{"formula": "bulk solid AlF3", "sg": "R-3c", "case": "etch reaction AlF3(s) + 2 H(Me2amd)(g) → AlF(Me2amd)2(g) + 2 HF(g) (Me2amd = N,N'-dimethylacetamidinate)", "xc": "RPBE//r²SCAN+rVV10", "remark": "only r2SCAN+rVV10 has a lab check's verdict", "overall reaction energy per removed atom [eV]": 2.34}